crystal & symmetry & case & theory & remark & result \\
\hline
Pb6Te3Se2S & Pmm2 & - & rev-vdW-DF2 & doubtful: the cell and its end members may not have kept one structure & Pb2TeSe–Pb2TeS mixing energy (Pmmm endmembers as reference) 3.32 meV atom⁻¹ \\
Cd3S2Te & Imm2 & (010)-oriented surface, 12.8-Å-thick slab & DFT-r2SCAN & - & IP 5.50 eV \\
TiCuAl & P-6m2 & (11-20) surface, 10.5 Å film & DFT-r2SCAN & - & electronic density of states near the Fermi level (within about 0.2 eV) 0.896 states/eV per atom \\
Ge3SSeTe & Cm & (010) surface, 7.9 Å film & DFT (LDA) & - & IP 5.02 eV \\
zirconium iron arsenide Zr6FeAs2 & P31m & Si_As, site fraction 1/6 & DFT-PBEsol & - & substitution energy 0.79 eV \\
copper platinum antimonide CuPtSb & F-43m & - & r2SCAN+SOC & - & electronic density of states near the Fermi level (within about 0.2 eV) 0.449 states/eV per atom; average band velocity magnitude at E_F 8.897 10⁵ m/s \\
hafnium telluride Hf3Te2 & I4/mmm & - & optB88-vdW & - & electronic density of states near the Fermi level (within about 0.4 eV) 0.615 states/eV per atom \\
Ag2In2Se3Te & C2 & Zn_In, site fraction 1/8 & DFT (LDA) & doubtful: it includes the strain energy of another functional's geometry & substitution energy 0.37 eV \\